Computed values

With r²SCAN+rVV10, we obtain for the reaction O-SiH2(NEt2)* + NH2 → O-SiH2(NEtCHMe)* + NH3 (hydrogen abstraction by a radical; following O-H* + SiH2(NEt2)2 → O-SiH2(NEt2)* + HNEt2; the grafted Si is bonded to one O of the surface) on α-cristobalite SiO2(101) surface with 4.9 single silanol groups/nm² (1.63 nm² supercell) (remark: no other adsorption site was searched) a zero-point correction to the adsorption energy before reaction of 0.05 eV. Calculations on a defect pair of Ti incorporated on the In sublattice and the In vacancy (TiIn–VIn) in cubic In2O3 (charge -1, spin 1/2, on the In site with 6 O at a mean 2.18 Å and the In site with 6 O at a mean 2.19 Å, about C1 symmetry, nucleus: In with 6 O at 2.13 to 2.23 Å, 4.7 Å from the atom with the most spin) with HSE06 (remark: this charge is never the stable one; the isotropic part lacks core polarization) yield an isotropic ¹¹⁵In hyperfine coupling a of -19.2 MHz and an axial ¹¹⁵In hyperfine coupling b (A∥ = a + 2b) of 0.95 MHz. With r²SCAN, we obtain for Ta substituting for Ti in amorphous Ti42C17N41 (site average) (remark: not checked against measurements; a learned potential made the glass) a substitution energy (against bulk Ta and bulk Ti) of 0.91 eV. With rev-vdW-DF2, we obtain for interstitial platinum within the layer of free-standing single-layer 2H-MoS2 (remark: the same atoms are lower as another defect; not checked against measurements) a formation energy when neutral (from fcc Pt) of 7.21 eV. Calculations on TiO2 with a rutile-type crystal structure (sp. gr. P42/mnm, zero applied stress) with r²SCAN+rVV10 (remark: not checked against measurements) yield a mean bond length of Ti of 1.954 Å and an effective coordination number of Ti of 6. With r²SCAN ΔSCF on r²SCAN+rVV10 geometries, we obtain for a surface Hf atom (bonded to 6 O, and to N of the adsorbate; 1.8 Å below the adsorbate-free surface's top heavy atom) beside the adsorbed product of the step O-Hf(C5H5)(NMe2)2* + H2O → O-Hf(C5H5)(NMe2)(OH)* + HNMe2 (earlier: HfCp(NMe2)3 binds at O-H and loses NMe2 as HNMe2) on hydroxyl-covered monoclinic HfO2(-111) with OH densities of 2.3 nm⁻² (terminal) and 2.3 nm⁻² (bridging) (coverage = 0.76/nm2) (remark: its lab check passed, but had no case like this; the product may have lower forms; less sure for a transition metal in a compound) a core-level Hf 4f7/2 binding-energy shift (relative to the substrate's own line) of 0.03 eV, an initial-state part of the Hf 4f7/2 shift (relative to the substrate's own line) of 0.05 eV and a final-state (screening) part of the Hf 4f7/2 shift (relative to the substrate's own line) of -0.02 eV. Calculations on the reaction Co(acac)* → Co* + acac* on Al/Co-terminated CoAl(110) (acac: acetylacetonate) with harmonic transition-state theory on optB88-vdW//rev-vdW-DF2 (remark: the same calculation in rev-vdW-DF2 missed its lab check on barriers; the program warned about an electronic state; DFT didn't follow the whole path) yield a log10 of the forward rate constant in s⁻¹ (200 °C) of 4.8, a log10 of the forward rate constant in s⁻¹ (300 °C) of 6.4, a log10 of the forward rate constant in s⁻¹ (400 °C) of 7.5 and a log10 of the backward rate constant in s⁻¹ (300 °C, per site at unit coverages) of 7.5. With HSE06, we obtain for Li incorporated on the Be sublattice (LiBe) in wurtzite BeO a distance from the Li atom to its nearest neighbour, O (charge +1) of 1.73 Å, a displacement of the Li atom from the lattice site (charge +1) of 0.13 Å, a distance from the Li atom to its nearest neighbour, O (charge 0) of 1.77 Å, a displacement of the Li atom from the lattice site (charge 0) of 0.10 Å, a distance from the Li atom to its nearest neighbour, O (charge -1) of 1.80 Å and a displacement of the Li atom from the lattice site (charge -1) of 0.01 Å. Calculations on a Zn atom (bonded to 3 O and 1 H; to 4 O without the defect; 1.65 Å from the defect) at an O vacancy holding one H (charge -1; as H on metal; the missing O was bonded to 1 Ga and 2 Zn; nearest metals Zn at 2.0 Å, Zn at 2.0 Å, Ga at 2.1 Å, In at 2.6 Å and Ga at 3.3 Å) in a-In–Ga–Zn–O with cation ratio In:Ga:Zn = 5:1:3 with r²SCAN (remark: not checked against measurements; a learned potential made the glass; metals trap two of the electrons, and in HSE06 such forms are almost never as stable as charge +1; without the cell's charged background, about 0.2 eV higher per unit of positive charge; with the core hole its sign may differ) yield an initial-state Zn 1s binding-energy shift (relative to its element's mean in the defect-free film) of 0.81 eV and an initial-state Zn 1s binding-energy shift (relative to the same atom without the defect) of 0.57 eV. With PBEsol, we obtain for the band of the Si-H stretch of SiH3 bonded to Ge (one mode per cell) at the reacting site before the step SiH3* → SiH* + H2(g) (at two bonded surface atoms (Ge-SiH3 and Ge-H)) on otherwise H-covered Ge(110) (1.4 nm² cell) a harmonic wavenumber of 2161 cm-1. Calculations on Ni2In3 (P-3m1) ((10-11) top surface, current along [-12-10], single crystal with fully diffuse surfaces) with r²SCAN + a Boltzmann size-effect model (remark: not checked against measurements; its bulk resistivity comes from a calculation that missed its lab check) yield a thin-film resistivity at 295 K (5 nm thick) of 18.7 μΩ cm, a thin-film resistivity at 295 K (10 nm thick) of 12.9 μΩ cm and a thin-film resistivity at 295 K (20 nm thick) of 9.71 μΩ cm. Calculations on a t-HfO2 (101) slab in vacuum (P42/nmc, 6 cation layers) (orientation given for a 3.6 × 3.6 × 5.2 Å bulk cell, uncapped, barium doping in the second cation plane, 1 Ba in place of Hf with 1 oxygen vacancy per 45 Å² cell) with r²SCAN+rVV10 (remark: not checked against measurements; the doped film is only metastable) yield a mean effective coordination number of Ba of 8.5, a mean bond length of Ba of 2.611 Å, a mean Bader charge of Ba of 1.54 e, a shortest distance from Ba to O vacancy of 1.78 Å and a mean change in the bond vectors far from the dopants of 0.05 Å. With ωB97X-D3(BJ), we obtain for the transition state of the gas-phase reaction Si(CH3)3(NHSi(CH3)3) + HOSiH2OSiH2OH → Si(CH3)3(OSiH2OSiH2OH) + Si(CH3)3(NH2) (singlet path; second reactant: a molecular model of a pair of neighbouring silanols; surface modeled: silica) a magnitude of the imaginary frequency of 122 cm-1 and a total Hirshfeld charge on the first reactant's atoms of 0.37 e. Calculations on adsorption of SiH2I2 on Ta-terminated θ-TaN(0001) (bare) (coverage 1.12 per nm², reacted: split into SiH2 (on Ta) and 2 × I (on Ta), 2 I-Si bonds opened) with rev-vdW-DF2 (remark: the surface is metastable, as it has a lower form) yield a shortest bond from adsorbate Si to surface Ta of 2.52 Å. Calculations on WF6 (Pnma) with optB88-vdW//rev-vdW-DF2 (remark: not checked against measurements; has imaginary modes) yield a harmonic enthalpy of formation at 298 K (from solid W and F2 gas at 1 bar) of -2.825 eV/atom. With r²SCAN+rVV10//rev-vdW-DF2, we obtain for the reaction SiC* → C* + Si* on Si-terminated tetragonal WSi2(112) (remark: the same calculation in rev-vdW-DF2 missed its lab check; the surface itself rearranges) an activation barrier from the adsorbed reactant of 1.21 eV. Calculations on B4Cl5La4 (C2/m) (r2SCAN-optimized geometry with lattice parameters b < c < a) with r²SCAN + SOC + Boltzmann transport with a constant mean free path (remark: the same calculation in r2SCAN missed its lab check; may not be converged; so anisotropic that a polycrystal's value can lie far from the mean; numerically unsure, as it hardly conducts in one direction) yield an apparent carrier density from the size of the mean Hall coefficient at 295 K of 0.0385 ×10²² cm⁻³. With B2GP-PLYP-D3(BJ)//ωB97X-D3(BJ), we obtain for the gas-phase dissociative ionization e⁻ + CMe4 → tBu + CH3⁺ + 2 e⁻ (parent molecule: neopentane) (remark: this method's mean absolute error is over its lab check's limit) a thermochemical threshold energy at 0 K of 13.33 eV. Calculations on an O atom (bonded to 2 In, 1 Ga and 1 Zn; 3.99 Å from the defect) at an O vacancy (charge 0; the missing O was bonded to 1 In, 1 Ga and 2 Zn; nearest metals Ga at 1.5 Å, Zn at 1.7 Å, In at 2.3 Å, Zn at 2.6 Å and Zn at 3.3 Å) in amorphous InGaZnO4 with r²SCAN (remark: not checked against measurements; a learned potential made the glass; with the core hole its sign may differ) yield an initial-state O 1s binding-energy shift (relative to its element's mean in the defect-free film) of 0.26 eV and an initial-state O 1s binding-energy shift (relative to the same atom without the defect) of 0.01 eV. Calculations on the reaction Ni(CH3CH(CH2)CH3)(tmeda)Cl* + H* → Ni(tmeda)Cl* + CH3CH(CH3)CH3* on Al/Ni-terminated NiAl(110) (tmeda: tetramethylethylenediamine) with rev-vdW-DF2 (remark: this method missed its lab check; further bonds break past the saddle) yield an activation barrier from the separately adsorbed reactants of 0.86 eV. Calculations on the first transition state in the aqueous cleavage of the Si-N bond of Si(NHSiH3)2(NH2)-NHSiH3 (a cluster model of silicon nitride) by water (3 further explicit waters, in pure water, associative path; at this point: Si-O forms) with ωB97M-V/SMD//B3LYP-D4 yield a Si-N Wiberg bond order (bond to the leaving group) of 0.82, an intrinsic atomic orbital charge on the central Si of 1.73 e, an intrinsic atomic orbital charge on the leaving N of -1.17 e and a Si-O Wiberg bond order (forming bond) of 0.17. With CCSD(T)//ωB97X-D3(BJ), we obtain for gaseous PtMe (name: methylplatinum) (remark: not checked against measurements; includes a large, rough spin-orbit shift) a vertical electron affinity of 1.62 eV, an adiabatic electron affinity of 1.66 eV and an anion vertical detachment energy of 1.65 eV. With B2GP-PLYP-D3(BJ)//ωB97X-D3(BJ), we obtain for gaseous IrH(CO)4 (name: tetracarbonylhydridoiridium) (remark: not checked against measurements) a vertical ionization energy of 9.22 eV, an adiabatic ionization energy of 8.36 eV, an adiabatic electron affinity of 0.54 eV and an anion vertical detachment energy of 1.69 eV. With HSE06 ΔSCF on r²SCAN geometries, we obtain for Pt incorporated on the Zr sublattice (PtZr) in monoclinic O2Zr (P21/c) (charge 0, atom: Pt with 6 O at 1.98 to 2.14 Å, part of the defect) (remark: such values missed their lab check, which had only other elements) a core-level Pt 4f binding-energy shift (relative to Pt on Zr's site at charge -2) of 3.22 eV. Calculations on (cyclopentadienyl)tris(dimethylamido)hafnium adsorbed on a full inhibitor layer of trichloro(propyl)silane (bound by Si(nPr)Cl3 → SiC3H7Cl2* + Cl*; 2.0 per nm²) on Cu(111) (clean surface) (1.48 nm² supercell) with rev-vdW-DF2//r²SCAN+rVV10 (remark: not checked against measurements) yield a molecular adsorption energy (negative if bound) of -0.75 eV. With harmonic transition-state theory on rev-vdW-DF2, we obtain for the reaction Rh(acac)3* → Rh(CH3C(O)CHC(CH2)O)(acac)2* + H* on Rh(111) precovered with 0.6 acac per nm² (1.57 nm² cell, acac: acetylacetonate) (remark: this method missed its lab check on clean surfaces' barriers; any barrier to entering the layer is left out; may be too fast, as any rise to the separated fragments isn't counted) a log10 of the reaction probability per collision from the gas (300 °C, if the layer doesn't block it) of 0.0. Calculations on ion-pair production in the gas phase (e + GeFCl → GeF⁺ + Cl⁻ + e) with r²SCAN-D4//ωB97X-D3(BJ) (remark: not checked against measurements) yield a thermochemical threshold energy at 0 K of 8.35 eV. Calculations on F migration by the interstitial mechanism in θ-Al2O3 (C2/m) (path: the lowest for long-range travel along one line, charge -1) with r²SCAN (remark: not checked against measurements) yield a lowest principal value of the saddle's elastic dipole less the ground state's orientation average (positive if it expands the crystal) of -12.2 eV, a middle principal value of the saddle's elastic dipole less the ground state's orientation average (positive if it expands the crystal) of 0.0 eV and a highest principal value of the saddle's elastic dipole less the ground state's orientation average (positive if it expands the crystal) of 5.1 eV. Calculations on an O atom (bonded to 1 In and 2 Zn; 3.36 Å from the defect) at an O vacancy (charge 0; the missing O was bonded to 1 In, 1 Ga and 1 Zn; nearest metals In at 1.1 Å, Zn at 1.8 Å, Ga at 2.9 Å, Zn at 3.1 Å and Zn at 3.3 Å) in a-In–Ga–Zn–O with cation ratio In:Ga:Zn = 1:1:4 with HSE06 on r²SCAN geometries (remark: such values missed their lab check; a learned potential made the glass) yield a quadrupole coupling C_Q of ¹⁷O of 4.14 MHz. With LAK on r²SCAN geometries, we obtain for an In atom (bonded to 6 O at 2.08 to 2.27 Å) in a-In-Zn-O (cation ratio In:Zn = 1:1) (melt-quench model no. 2, without defects) (remark: such values missed their lab check, which had only other elements; a learned potential made the glass) a quadrupole coupling C_Q of ¹¹⁵In of 123 MHz. With r²SCAN molecular dynamics, we obtain for one impact of a neutral 6.8 eV Xe atom on adsorbate-free Pt(111) (impact at 30° to the surface normal on a slab at 0 K, incoming line at perpendicular distances of 1.73 and 1.21 Å from two uppermost Pt atoms, depth positive below the highest host atom and negative above) (remark: one trajectory, not a mean) a kinetic energy of the projectile (at 119.4 fs) of 1.48 eV, a kinetic energy of the projectile (at 161.4 fs) of 2.35 eV, a kinetic energy of the projectile (at 197.4 fs) of 2.60 eV, a kinetic energy of the projectile (at 233.4 fs) of 2.63 eV, a kinetic energy of the projectile (at 305.4 fs) of 2.54 eV and a kinetic energy of the projectile (at 341.4 fs) of 2.50 eV. With r²SCAN-D4//PBE0-D3(BJ), we obtain for the gas-phase reaction Sc(SiMe3)3 → Sc(SiMe3)2 + SiMe3 (remark: not checked against measurements) a bond dissociation enthalpy at 298 K of 196.0 kJ/mol.